1. chalcopyrite magnesium silicon arsenide [I-42d, No. 122]: r²SCAN+rVV10 magnetic moment per atom 0.0 μB/atom